Simulation summary

cubic diamond (carbon), F$_{C}$, charge state -1, 2 unpaired electrons, free-carrier scattering neglected, defect concentration 1 × 10²⁰ cm⁻³
functional: HSE06 (partly with r²SCAN force constants) + T-matrix and Boltzmann transport
remark: the same calculation in r2SCAN missed its lab check on dopants that give free carriers; leaves out scattering by the defect's spin or reorientation; from a small supercell, whose images affect the defect strongly
phonon thermal conductivity k$_{ph}$ at 300 K for a Casimir length of 20 nm: 62.9 W/m·K
phonon thermal conductivity k$_{ph}$ at 300 K for a Casimir length of 100 nm: 164 W/m·K
phonon thermal conductivity k$_{ph}$ at 300 K for a Casimir length of 1000 nm: 311 W/m·K

oxygen vacancy near the Al$_2$O$_3$/Al$_{0.25}$Ga$_{0.75}$N(0001) interface, 3.6 Å into amorphous Al$_2$O$_3$ from interface 1 (Ga face, (0001), of Al$_{0.25}$Ga$_{0.75}$N), site bonded to 3 Al
functional: HISS
remark: one site in one model; includes a wider rearrangement of the stack; not converged with the cell's size; a lower structure may be missing; the same calculation in HSE06 missed its lab check
defect effective U parameter centered on charge state +1: 0.03 eV